crystal, system, theory, result
"Mg/Ti co-substituted AlN in the layered hexagonal phase, kept flat, with cation-site fractions of 16.7% and 16.7%, respectively", "film constrained in plane to the (0001) net of the wurtzite phase, equibiaxial strain +2%, alloy modeled by one Al32Mg8Ti8N48 SQS", r²SCAN+rVV10, mean Bader charge on Al atoms 2.52 e; mean Bader charge on Mg atoms 1.70 e; mean Bader charge on Ti atoms 2.04 e; mean Bader charge on N atoms -2.31 e
"ZrO2 in its antipolar Pbca polymorph with 12.5% of the cation sites occupied by Al, 3.12% O vacancies for compensation and a layered dopant arrangement filling adjacent cation planes in turn normal to the polar phase's c direction", "supercell of Zr28Al4O62, σij = 0 for all components", r²SCAN+rVV10, mean Bader charge on Al atoms 2.59 e; mean Bader charge on Zr atoms 2.68 e; mean Bader charge on O atoms -1.38 e
"layered hexagonal AlN alloyed with Y (33.3% of the cation sublattice), flat layers imposed", "film constrained in plane to the (0001) net of the wurtzite phase, equibiaxial strain -1%, alloy modeled by one Al32Y16N48 SQS", r²SCAN+rVV10, mean Bader charge on Al atoms 2.49 e; mean Bader charge on Y atoms 1.95 e; mean Bader charge on N atoms -2.31 e
layered hexagonal (held flat) AlN with Sr on 12.5% of the cation sites and Si on 12.5% of the cation sites, "stress-free, one quasi-random Al36Sr6Si6N48 cell", r²SCAN+rVV10, mean Bader charge on Al atoms 2.50 e; mean Bader charge on Si atoms 3.09 e; mean Bader charge on Sr atoms 1.38 e; mean Bader charge on N atoms -2.44 e